At the rVV10 level, Re2SSe2Te (space group P3m1) (on the lattice of Sn2SSe2Te) shows a D(E) averaged from about 0.2 eV below to about 0.2 eV above EF of 0.642 states/eV per atom.